{"compound": "BBB adsorbate on IrSi(011) with Si termination, indexed with axes b < a < c", "method": "rev-vdW-DF2", "minimum bond length from adsorbed-species boron to surface silicon [angstrom]": 2.02, "minimum bond length from adsorbed-species boron to surface iridium [angstrom]": 2.10, "length of the longest B-B bond within the adsorbed species [angstrom]": 1.68}
{"compound": "atomic B surface species on the Si-terminated (111) face of CoSi2", "method": "rev-vdW-DF2", "minimum bond length from adsorbed-species boron to surface silicon [angstrom]": 1.97, "minimum bond length from adsorbed-species boron to surface cobalt [angstrom]": 2.19}
{"compound": "B2 on Ni-terminated delta-Ni2Si(100) (axes b < a < c)", "method": "rev-vdW-DF2", "minimum bond length from adsorbed-species boron to surface silicon [angstrom]": 1.96, "minimum bond length from adsorbed-species boron to surface nickel [angstrom]": 1.94, "B-B bond length of the adsorbed species [angstrom]": 1.58}
{"compound": "clean p(2×2) Si(100) with tilted (buckled) surface dimers and adsorbed BF3", "system": "adsorbed without dissociation, 0.85/nm²", "method": "r²SCAN+rVV10", "remark": "at best metastable, as a reacted form is lower in r2SCAN+rVV10", "min. d(B–Si), adsorbate B to surface Si [angstrom]": 2.34, "largest Δr(B–F) upon adsorption [angstrom]": 0.067}